Calculated properties

CeCoGa in C2/m, No. 12 | DFT-r2SCAN | interband ε2 (0.5 eV) 33 | interband ε2 (0.75 eV) 33 | interband ε2 (1 eV) 33 | interband ε2 (1.25 eV) 29 | interband ε2 (1.5 eV) 24 | interband ε2 (2 eV) 20